First-principles data

solid Ga2(C5H9O2)2(C4H9)4 (C5H9O2 has SMILES [O-]CC1CCCO1, C4H9 has SMILES [CH2-]C(C)C), molecular crystal, space group P-1, 1 formula unit per primitive cell, hypothetical packing copied from the Al analogue
functional: rev-vdW-DF2
average gallium–oxygen bond length: 2.203 angstrom
average gallium–carbon bond length: 1.987 angstrom
shortest intermolecular H···H distance: 2.10 angstrom
closest intermolecular C···H contact: 2.92 angstrom
closest intermolecular O···H contact: 2.83 angstrom